crystal & case & functional & remark & result \\
\hline
OH-terminated amorphous InGaZnO₄ (6.9 OH nm⁻²) & band of the O-H stretch of OH bonded to Ga (one mode per cell) at the reacting site after the step O-H* + O-ZnEt* → (O)2Zn* + C2H6 (earlier: ZnEt2 binds at O-H and loses Et as C2H6), 1.2 nm² cell & DFT (PBEsol) & one small patch, and a learned potential made the glass; the product may have lower forms & mean length of the stretching bonds 0.972 Å \\
clean Si(001)-(2×1) surface & band of the Si-Ge stretch of GeH2 bonded to C and Si (mixed with the motion of the slab's own bonds; rock of GeH2 bonded to C and Si; one mode per cell) at the reacting site after the step GeH3CH3(g) → GeH2CH3* + H* (at the two atoms of one dimer (bare Si and bare Si)), 2.4 nm² cell & DFT (PBEsol) & the product may have lower forms & mean length of the stretching bonds 2.385 Å \\
β-Si₃N₄(101̄0) with 4.5 NH₂/nm² and 4.5 NH/nm² & band of the antisymmetric C-H stretch of CH3 bonded to N (the highest in wavenumber of 3 such; 5 modes per cell) at the reacting site after the step N-H* + Hf(NMe2)4 → N-Hf(NMe2)3* + HNMe2, 1.3 nm² cell & rev-vdW-DF2 & the product may have lower forms & mean length of the stretching bonds 1.104 Å \\
hydroxylated α-cristobalite SiO₂(101) (single silanols, 4.9 OH/nm²) & band of the N-Si stretch of SiH bonded to two N and O (mixed with the symmetric N-C stretch of CH3 bonded to N; one mode per cell) at the reacting site after the step Hf-O-H* + SiH(NMe2)3 → Hf-O-SiH(NMe2)2* + HNMe2 (earlier: HfCl4 binds at O-H and loses Cl as HCl, then H2O replaces the grafted group's Cl with OH, releasing HCl (three times)), 1.6 nm² cell & rev-vdW-DF2 & the product may have lower forms & mean length of the stretching bonds 1.820 Å \\
hydroxylated monoclinic HfO₂(001) (bridging OH density 7.6 nm⁻²) & band of the O-H stretch of OH bonded to two Hf (2 modes per cell) at the reacting site after the step O-H* + O-HfCl3* → (O)2HfCl2* + HCl (earlier: HfCl4 binds at O-H and loses Cl as HCl; one surface proton had also moved), 1.1 nm² cell & rev-vdW-DF2 & the product may have lower forms & mean length of the stretching bonds 0.971 Å \\
AlN(101̄0) with all Al on-top sites singly occupied by NH₂ and all N on-top sites by H & band of the antisymmetric N-H stretch of weakly hydrogen-bonded NH2 bonded to Hf (one mode per cell) at the reacting site before the step N-H* + N-Hf(NH2)3* → (N)2Hf(NH2)2* + NH3 (earlier: HfCl4 binds at N-H and loses Cl as HCl, then NH3 replaces the grafted group's Cl with NH2, releasing HCl (three times)), 0.9 nm² cell & rev-vdW-DF2 & - & mean length of the stretching bonds 1.024 Å \\
hydroxylated α-Al2O3(0001), with 15.3 bridging OH per nm² & band of the symmetric Si-C stretch of CH3 bonded to Si (one mode per cell) at the reacting site before the step O-SiMe3* + AlMe3 → O-AlMe2* + SiMe4 (earlier: SiMe3(NMe2) binds at O-H and loses NMe2 as HNMe2), 1.4 nm² cell & DFT (PBEsol) & - & mean length of the stretching bonds 1.887 Å \\
bare (1̄11) surface of monoclinic ZrO₂ & band of the Hf-O stretch of O bonded to Hf and two Zr (mixed with the skeletal bend at Zr bonded to seven O; one mode per cell) at the reacting site after the step HfCl4 → HfCl3* + Cl*, 1.3 nm² cell & DFT (PBEsol) & the product may have lower forms & mean length of the stretching bonds 1.972 Å \\
bare Ru(0001) & band of the antisymmetric N-H stretch of NH2 bonded to two Ru (2 modes per cell) at the reacting site after the step N2H4 → NH2* + NH2* (N2H4 dissociates at its N-N bond), 1.0 nm² cell & rev-vdW-DF2 & the product may have lower forms & mean length of the stretching bonds 1.027 Å \\
bare Mo(110) & band of the C-C stretch of CH bonded to two C and Mo (mixed with the bend of CH bonded to two C and two Mo; the highest in wavenumber of 3 such; 2 modes per cell) at the reacting site after the step aniline → NHPh* + H* (aniline dissociates at a bond to H), 1.1 nm² cell & rev-vdW-DF2 & the product may have lower forms & mean length of the stretching bonds 1.451 Å \\
fully passivated Ge(100)-2×1 with one OH on each dimer atom along one side of the row and one H on each along the other & band of the C-C stretch of CH3 bonded to C (mixed with the N-C stretch of CH3 bonded to N; the highest in wavenumber of 3 such; one mode per cell) at the reacting site after the step O-H* + Hf(NEtMe)4 → O-Hf(NEtMe)3* + HNEtMe, 1.3 nm² cell & r²SCAN+rVV10 & the product may have lower forms & mean length of the stretching bonds 1.515 Å; Cartesian force constant between the bond's two atoms (along the bond) 19.4 eV/Å²; share of the named motion in the band 45 % \\
adsorbate-free Co(0001) & band of the Co-Mo stretch of Mo bonded to two Cl, four Co and O (mixed with the motion of the slab's own bonds; symmetric Co-O stretch of O bonded to two Co and Mo; one mode per cell) at the reacting site after the step MoO2Cl2 → MoOCl2* + O*, 0.8 nm² cell & r²SCAN+rVV10 & the product may have lower forms & mean length of the stretching bonds 2.243 Å; Cartesian force constant between the bond's two atoms (along the bond) 8.2 eV/Å² \\
adsorbate-free Ir(111) & band of the symmetric C-H stretch of CH3 bonded to C (2 modes per cell) at the reacting site after the step ZnEt* → Zn* + Et* (earlier: ZnEt2 dissociates at its bond to Et), 1.0 nm² cell & rev-vdW-DF2 & the product may have lower forms & mean length of the stretching bonds 1.107 Å \\